Calculated properties

Compound & Symmetry & Theory & Remark & net magnetic moment μ [μB/atom] \\
\hline
Pd$_{3}$S$_{4}$Cl$_{2}$ & C2/m & r²SCAN+rVV10 & - & 0.00 \\
MoP4 & C2/c & DFT (r2SCAN) & - & 0.00 \\
Mg$_{2}$PoTe & I-42d & HSEsol & - & 0.00 \\
TiVI$_{6}$ & P-31m & r²SCAN+rVV10 & - & 0.00 \\
NaFeS$_{2}$ & Pna2$_{1}$ & DFT (r2SCAN) & - & 0.00 \\
Li2AgBiO4 & C2/m & DFT (r2SCAN) & - & 0.00 \\
K$_{2}$PdBr$_{5}$ & P4/m & DFT (r2SCAN) & - & 0.00 \\
CsTlI4 & P6222 & DFT-PBE & - & 0.00 \\
zinc hydroxide & Cmc2$_{1}$ & r²SCAN+rVV10 & - & 0.00 \\
VS4 & Cccm & DFT (r2SCAN) & - & 0.00 \\
CsPaO3 & P63/mmc & DFT (r2SCAN) & - & 0.00 \\
Li$_{2}$MnI$_{4}$ & Cmmm & r²SCAN+rVV10 & - & 0.00 \\
Eu$_{9}$O$_{8}$Cl$_{2}$ & R-3m & DFT-PBE & - & 3.30 \\
selenium & Pm-3m & r²SCAN+D3 & - & 0.00 \\
CaBiO$_{2}$I & Cmcm & r²SCAN+rVV10 & - & 0.00 \\
Fe$_{2}$Si$_{2}$U & I4/mmm & DFT-PBE & - & 0.00 \\
Rb$_{2}$NaBF$_{6}$ & Fm-3m & r²SCAN0 & - & 0.00 \\
Li4(B12H12)Cl2 & R-3 & r²SCAN+rVV10 & - & 0.00 \\
Na$_{2}$PtH$_{6}$ & Fm-3m & DFT (r2SCAN) & - & 0.00 \\
NbV$_{6}$Os & Pm-3 & DFT (r2SCAN) & - & 0.00 \\
CaCrF4 & I4/mcm & DFT (r2SCAN) & the magnetic order is undecided & 0.67 \\
osmium dioxide & P2$_{1}$ & DFT-PBEsol & - & 0.00 \\
manganese(II) fluoride & P-31m & DFT-PBE & - & 0.56 \\
TlTaWO$_{6}$ & Imma & DFT (r2SCAN) & - & 0.00 \\
BaHfWO$_{6}$ & P312 & PBE0 & - & 0.00 \\
CaPt$_{2}$B & P6$_{2}$22 & DFT-PBE & - & 0.00 \\
NbVO4 & P212121 & DFT (r2SCAN) & - & 0.33 \\
CeZrV$_{2}$Ge$_{2}$ & P2$_{1}$/m & DFT-PBE & - & 0.00 \\
GdSc$_{2}$UO$_{6}$ & Pmc2$_{1}$ & r²SCAN+U & - & 0.00 \\
Al$_{3}$SbTe$_{3}$ & Cm & r²SCAN+rVV10 & - & 0.00 \\
MnCoSi & Ima2 & DFT (r2SCAN) & - & 1.38 \\
Li$_{5}$Fe$_{3}$O$_{8}$ & C2/m & r²SCAN+U & the magnetic order is undecided & 0.19 \\